HSE06 run on CdZn4Se5 (I-4m2, tetragonal), H interstitial (H_i) finished: charge-state transition level (+1/-1) referenced to the VBM = 1.73 eV, charge-state transition level (+1/-1) under the CBM = 0.38 eV